bare W(110) versus amorphous Si3N4 with 4.3 NH2 and 4.3 NH per nm², initial uptake of tetrakis(tert-butoxo)hafnium after the inhibitor 3-hexyne (100 Pa; a layer with a one-molecule gap in each cell wherever it stays), P_prec = 10 Pa / transition-state theory on optB88-vdW//r²SCAN+rVV10 (no better than guessing on published processes) (remark: r2SCAN+rVV10 missed its lab check on sticking probabilities; first steps on ideal surfaces, not a film's selectivity; one patch of a glass that a learned potential made; the slab has a lower form; this approach missed its lab check on selectivity; uptake on W(110) is rough) / log10 of the uptake rate on W(110) over that on Si3N4 (150 °C) -8.7 / log10 of the uptake rate on W(110) over that on Si3N4 (250 °C) -8.9 / log10 of the uptake rate on W(110) over that on Si3N4 (350 °C) -7.7